PBE predicts that a neutral Hf vacancy defect in tetragonal CaHfNi2C2 (P-4m2, #115) (24-site supercell, all Δμ = 0 relative to the elemental phases) (remark: doubtful: it includes the strain energy of another functional's geometry) has a formation energy of 5.41 eV.

PBEsol+D3 predicts that a neutral Li interstitial in Si2CGe (P3m1) (32-atom cell, from the pure elements) (remark: doubtful: it includes the strain energy of another functional's geometry) has a formation energy of 0.55 eV.

PBE+D3 gives a neutral S vacancy (site 5 of 6) in MgHg2Zn3S6 (Cm) (24-atom cell, from the pure elements) (remark: doubtful: it includes the strain energy of another functional's geometry) a formation energy of 1.96 eV.

PBEsol predicts that a neutral Hf vacancy defect in ferroelectric orthorhombic HfO2 (O-rich case, periodic cell with 24 atoms) has a formation energy of 5.92 eV.

PBE+D3(BJ) gives a neutral S-on-Te antisite (9-fold site) in PtPdTe2S2 (Pm) (24-atom cell, from the pure elements) a formation energy of 0.11 eV.

PBEsol gives a neutral Zn vacancy defect (site 1 of 3) in hexagonal ZnTe (P63mc, #186) (Te-rich case, periodic cell with 36 atoms) a formation energy of 1.41 eV.

PBEsol predicts that a neutral Y vacancy defect in rhombohedral YSc2InN4 (R3m, #160) (32-site supercell, all Δμ = 0 relative to the elemental phases) has a formation energy of 8.39 eV.

r2SCAN+rVV10 predicts that a neutral O vacancy defect (site 2 of 3) in orthorhombic NbTi3O8 (Cmmm, #65) (24-site supercell, all Δμ = 0 relative to the elemental phases) (remark: doubtful: it includes the strain energy of another functional's geometry) has a formation energy of 6.33 eV.